First-principles data

C12H8B2I2 (C2/m) by r2SCAN+rVV10 -> distance to the convex hull 131 meV/atom, atomization energy per atom 5.27 eV atom⁻¹, calculated density 2.39 g/cc, energy of formation including the spin-orbit interaction 0.009 eV atom⁻¹
PbIn6Cl8 (R-3) by r2SCAN+rVV10 -> closest In–Cl contact distance 2.80 Å, closest Pb–Cl contact distance 2.85 Å
sodium orthostannate (Na4SnO4) (P-1) by r²SCAN -> distance to the convex hull 26 meV/atom, atomization energy per atom 3.81 eV atom⁻¹, calculated density 3.42 g/cc, energy of formation including the spin-orbit interaction -1.708 eV atom⁻¹
Sr6IrPt (Amm2) by r2SCAN+rVV10 -> Bader volume averaged over Sr sites 31.6 Å3, Bader volume averaged over Ir sites 52.4 Å3, Bader volume averaged over Pt sites 50.9 Å3
SrRh2Zn9 (I41/amd) by r²SCAN -> ρ × λ (worst axis) 18.7 ×10⁻¹⁶ Ω m²
Cs2PuO4 (I4/mmm) by r2SCAN shifted to the HSE06 gap -> static refractive index n(0) 1.96, electronic part of the relative permittivity (ε_el) 3.83, refractive index n (λ = 589 nm) 2.02, birefringence in the long-wavelength limit 0.001, Δn at 589 nm 0.038, absorption threshold for vertical transitions at α = 1 μm⁻¹ 3.60 eV
Cs2VI2Cl4 (Immm) by r2SCAN + SOC -> V orbital moment for magnetization along the c axis -0.072 Bohr magnetons, I orbital moment for magnetization along the c axis 0.019 Bohr magnetons, orbital moment per V atom (M ∥ a) 0.000 Bohr magnetons, orbital moment per I atom (M ∥ a) 0.010 Bohr magnetons
C15H14N4O4 (P-1) by r2SCAN+rVV10 -> ΔH_f -0.05 eV atom⁻¹